Task: estimate the GGA-PBEsol result for the (11-20) SSeZn2 surface in R3m (film thickness 7.8 Å).
Answer: valence band maximum below the vacuum level 5.87 eV